DFT results

Formula & Symmetry & Case & Method & Result \\
\hline
UCr2Cs2Se6 & No. 12 & - & r2SCAN+rVV10 & m$_{e}$* 1.50 mₑ \\
ordered Ta$_{0.5}$Nb$_{0.5}$Pd$_{3}$ & Pmm2 & - & r2SCAN & CIE 1976 lightness 79; a* 1; yellowness (b*) -1; chroma in the CIE L*a*b* colour space 1 \\
Ta$_{3}$W$_{3}$B$_{4}$ (tantalum tungsten boride) & Amm2 & - & r2SCAN & C$_{11}$ 543 GPa; C$_{12}$ 192 GPa; C$_{13}$ 197 GPa; C$_{22}$ 580 GPa; C$_{23}$ 190 GPa; C$_{33}$ 571 GPa \\
CaAgScSe$_{3}$ (calcium silver scandium selenide) & Cmcm & - & r2SCAN & per-atom electron population of the occupied Ag(4d) states 9.7; silver 4d band centre (filled states only, valence band top at zero) -4.39 eV; per-atom electron population of the occupied Sc(3d) states 1.6; per-atom electron population of the occupied Se(4p) states 5.0; selenium 4p band centre (filled states only, valence band top at zero) -2.67 eV \\
Sr$_{2}$Pt$_{4}$CuSb$_{3}$ (strontium platinum copper antimonide) & P-4m2 & - & r2SCAN & mean atomic volume 22 Å^3/atom \\
Sr$_{2}$Au$_{4}$AlGe$_{3}$ (strontium gold aluminum germanide) & P-4m2 & - & r2SCAN & width of the hyperbolic frequency range 0.00 eV; interband ε$_{2}$ averaged over 800–2500 nm 27 \\
La$_{6}$IrPt$_{2}$N (lanthanum iridium platinum nitride) & P2$_{1}$/c & - & r2SCAN & N(E$_{F}$) with SOC 0.79 per eV per atom; atomisation energy per atom including spin-orbit effects 5.44 eV atom⁻¹ \\
C2H6AlCl3Se & No. 57 & - & r2SCAN+rVV10 & EFG V$_{zz}$ (Se) -36.6 ×10²¹ V/m²; asymmetry parameter of the electric field gradient at Se 0.59 \\
TaPd$_{5}$P (tantalum palladium phosphide) & P4/mmm & - & r2SCAN & reflectance dip wavelength 440 nm; reflectance at the dip minimum 48 % \\
chromium(VI) oxide & Ama2 & - & r2SCAN+rVV10 & m$_{e}$* 7.80 mₑ \\
Sr-Ir-In compound Sr$_{4}$IrIn & C2/c & 193Ir Mössbauer spectrum & r2SCAN & isomer shift at Ir nuclei with respect to a metallic Ir absorber 1.65 mm/s \\
La-Nb-Al compound LaNb$_{2}$Al$_{4}$ & I4/mmm & - & r2SCAN & CIE 1976 lightness 77; a* -2; yellowness (b*) -5; chroma in the CIE L*a*b* colour space 6 \\
HfNiCuAl & P63mc & - & r2SCAN & CIE 1976 lightness 73; a* -1; yellowness (b*) -3; chroma in the CIE L*a*b* colour space 3 \\
Au2GaAl & P21/c & - & r2SCAN & NN Au–Al separation 2.55 angstrom; NN Au–Ga separation 2.55 angstrom \\
Cs2Zn4V4O15 & C2/c & - & r2SCAN & energy above the convex hull 0.0 meV per atom; cohesive energy 5.03 eV atom⁻¹; mass per unit volume 3.73 g/cm^3 \\
Zr-Ni-Cu compound Zr$_{2}$NiCu & Pm & - & r2SCAN & net magnetization 0.049 T; Fermi-level spin polarization 13 % \\